DFT results

crystal & functional & remark & result \\
\hline
amorphous 80.2SiO2·16.8P2O5·3K2O & r²SCAN+rVV10 & a learned potential made the glass; the cells have voids; this method failed its lab check; its conductivities tend to be low & vibrational thermal conductivity at 600 K in the Allen–Feldman model 0.930 W m-1 K-1 \\
a-Si0.88Ca0.12O0.734N0.764 & r²SCAN+rVV10 & a learned potential made the glass; this method failed its lab check; its conductivities tend to be low & vibrational thermal conductivity at 100 K in the Allen–Feldman model 0.438 W m-1 K-1; vibrational thermal conductivity at 150 K in the Allen–Feldman model 0.659 W m-1 K-1; vibrational thermal conductivity at 200 K in the Allen–Feldman model 0.823 W m-1 K-1; vibrational thermal conductivity at 250 K in the Allen–Feldman model 0.944 W m-1 K-1; vibrational thermal conductivity at 400 K in the Allen–Feldman model 1.16 W m-1 K-1; vibrational thermal conductivity at 500 K in the Allen–Feldman model 1.24 W m-1 K-1 \\
amorphous 63Ta2O5·24Al2O3·13La2O3 & r²SCAN+rVV10 & a learned potential made the glass; this method failed its lab check; its conductivities tend to be low & vibrational thermal conductivity at 600 K in the Allen–Feldman model 0.818 W m-1 K-1 \\
amorphous Si50K29Na21 oxide & r²SCAN+rVV10 & a learned potential made the glass; this method failed its lab check; its conductivities tend to be low & vibrational thermal conductivity at 600 K in the Allen–Feldman model 0.686 W m-1 K-1 \\
amorphous 70.9In2O3·17.1SiO2·12WO3 & r²SCAN+rVV10 & a learned potential made the glass; this method failed its lab check; its conductivities tend to be low & vibrational thermal conductivity at 100 K in the Allen–Feldman model 0.399 W m-1 K-1; vibrational thermal conductivity at 150 K in the Allen–Feldman model 0.517 W m-1 K-1; vibrational thermal conductivity at 200 K in the Allen–Feldman model 0.597 W m-1 K-1; vibrational thermal conductivity at 250 K in the Allen–Feldman model 0.652 W m-1 K-1; vibrational thermal conductivity at 400 K in the Allen–Feldman model 0.735 W m-1 K-1; vibrational thermal conductivity at 500 K in the Allen–Feldman model 0.760 W m-1 K-1 \\
amorphous 64.9ZrO2·27HfO2·8.1Al2O3 & r²SCAN+rVV10 & a learned potential made the glass; this method failed its lab check; its conductivities tend to be low & vibrational thermal conductivity at 600 K in the Allen–Feldman model 1.13 W m-1 K-1 \\
amorphous 40.2Al2O3·23.8Y2O3·36.1HfO2 & r²SCAN+rVV10 & a learned potential made the glass; this method failed its lab check; its conductivities tend to be low & vibrational thermal conductivity at 100 K in the Allen–Feldman model 0.393 W m-1 K-1; vibrational thermal conductivity at 150 K in the Allen–Feldman model 0.567 W m-1 K-1; vibrational thermal conductivity at 200 K in the Allen–Feldman model 0.701 W m-1 K-1; vibrational thermal conductivity at 250 K in the Allen–Feldman model 0.800 W m-1 K-1; vibrational thermal conductivity at 400 K in the Allen–Feldman model 0.964 W m-1 K-1; vibrational thermal conductivity at 500 K in the Allen–Feldman model 1.02 W m-1 K-1 \\
amorphous 36.9ZrO2·30.2HfO2·11.7Y2O3·21.2TiO2 & r²SCAN+rVV10 & a learned potential made the glass; this method failed its lab check; its conductivities tend to be low & vibrational thermal conductivity at 600 K in the Allen–Feldman model 1.08 W m-1 K-1 \\